DFT results

When wurtzite AlN co-doped with 25% Mg and 25% Hf on the cation sublattice, with the dopants forming complete columns along the c axis (fully relaxed Al24Mg12Hf12N48 supercell) is calculated with LDA (remark: the same calculation in r2SCAN+rVV10 missed its lab check), the electromechanical coupling kt² is 27.5 %.